Computed values

amorphous ternary oxide containing indium and zinc in a mole ratio of 1 to 3, O atom (bonded to 1 In and 2 Zn at 1.92 to 2.05 Å), defect-free, quenched sample 7 | HSE06 on r2SCAN geometries (remark: such values missed their lab check; a learned potential made the glass) | quadrupole coupling C_Q of ¹⁷O: 3.72 MHz
amorphous ternary oxide containing indium and gallium in a mole ratio of 3 to 1, O atom (bonded to 2 In and 1 Ga; to 2 In and 2 Ga without the defect; 3.22 Å from the defect) at an O vacancy (charge +2; the missing O was bonded to 3 In; nearest metals In at 2.2 Å, In at 2.3 Å, In at 2.4 Å, Ga at 3.6 Å and Ga at 3.8 Å) | LAK on r2SCAN geometries (remark: such values missed their lab check; a learned potential made the glass; includes a lasting rearrangement of the glass) | quadrupole coupling C_Q of ¹⁷O: 4.58 MHz
amorphous InGaZnO_x (In/Ga/Zn molar ratio 2/3/1), O atom (bonded to 3 In and 1 Ga at 1.90 to 2.25 Å), defect-free, quenched sample 8 | HSE06 on r2SCAN geometries (remark: such values missed their lab check; a learned potential made the glass) | quadrupole coupling C_Q of ¹⁷O: 2.59 MHz
amorphous In2O3, O atom (bonded to 3 In; 2.69 Å from the defect) at interstitial H (charge -1; as H on metal; nearest metals In at 1.9 Å, In at 2.0 Å, In at 2.9 Å, In at 3.3 Å and In at 3.4 Å) | LAK on r2SCAN geometries (remark: such values missed their lab check; a learned potential made the glass; the structure isn't a minimum in HSE06; usually not the lowest form at this charge) | quadrupole coupling C_Q of ¹⁷O: 4.95 MHz